Computed values

SnBaTeO6 (space group P-6c2), constrained to the BaGeTeO6 lattice by DFT (PBEsol) → static k value 8.8